Computed values

scheelite-type calcium molybdate, nickel-for-molybdenum substitution, 1 in 4 | TM (remark: doubtful: it includes the strain energy of another functional's geometry) | substitution energy E_sub: 9.83 eV
Ti3VC3 (space group Cmcm), Hf substituting for Ti (site 2 of 2), 1 in 12 | r2SCAN+SOC (remark: doubtful: it includes the strain energy of another functional's geometry) | substitution energy E_sub: 0.10 eV